Calculated properties

a free-standing (100) film of 6 cation layers cut from antipolar orthorhombic (Pbca) ZrO2, indexed on a 10.1 × 5.3 × 5.1 Å cell, at -1.5% biaxial strain, bare / HSE06 on r2SCAN+rVV10 geometries (remark: this method missed its lab check; the k-mesh can miss a band edge) / ionisation energy (from the bulk band edge, mean of both faces): 8.40 eV